Compound & Space group & Method & Total magnetic moment per atom [μB/atom] \\
\hline
Y2CF2 & P-3m1 & r2SCAN+rVV10 & 0.0 \\